DFT results

When C11H17Cl3O4 (P21) is calculated with r²SCAN+rVV10, the formation energy is -0.4 eV atom⁻¹.